According to r2SCAN molecular dynamics, the recoil ejection of Cl from the surface of monolayer of MoS₂ to which 2.9 Cl per nm² have been added (1.40 nm² slab at 0 K, Cl launched at 4.789 eV along the outward normal from 4.29 Å below the top atom, 2 bonds to substrate Mo, single run) has a chlorine height increase Δh at 10.26 fs of 0.51 angstrom, a chlorine height increase Δh at 22.49 fs of 1.04 angstrom, a chlorine height increase Δh at 37.43 fs of 1.56 angstrom, a chlorine height increase Δh at 55.65 fs of 2.07 angstrom, a chlorine height increase Δh at 76.33 fs of 2.56 angstrom and a chlorine height increase Δh at 99.82 fs of 3.05 angstrom.